First-principles data

Formula	Symmetry	System	Theory	Remark	Result
SnSi2Ge3	P-4m2	neutral Si vacancy (site 2 of 2), 24-atom cell, from the pure elements	r2SCAN	-	defect formation energy 1.89 eV
In₄AlPSb₄	Imm2	-	HISS	-	calculated bandgap energy 0.68 eV
SnSeTe	-	Sn-site In (In_Sn) in a sheet, 1 of 8 replaced	SevenNet-l3i5 (machine-learned potential)	doubtful: it includes the strain energy of another functional's geometry	ΔE_sub -0.27 eV
CuTa2O6	P-1	-	r2SCAN+rVV10	not the ground state; doubtful: it includes the strain energy of another functional's geometry	formation enthalpy -2.54 eV atom⁻¹
ScAu2AgGa2	P-3m1	(11-20) surface, 4.4 Å film	r2SCAN	-	WF 4.42 eV
TaW₃S₂Se₆	Pmm2	Se-site Te (Te_Se) (site 1 of 3), 1 of 12 replaced	rVV10	-	density of states within about 0.4 eV of the Fermi energy 0.377 states/eV per atom
La2GeI2	R-3m	sheet, 1 layer	LDA	-	EA 4.74 eV
BaSrRh2Co2Sn4	Imma	-	PBEsol	-	mean atomic volume 21.1 Å3/atom